First-principles data

We ran PBEsol ΔSCF on r2SCAN geometries on the (V$_{\mathrm{O}}$–Ba$_{\mathrm{Hf}}$) defect complex in baddeleyite-type hafnium(IV) oxide (charge -2, on the O site with 3 Hf at 2.04 to 2.14 Å, atom: Ba with 8 O at 2.39 to 3.37 Å, part of the defect) (remark: such values missed their lab check, which had only other elements) and found that its Ba 3d core-level binding energy shift relative to substitutional Ba on the Hf site in charge state -2 is 0.06 eV.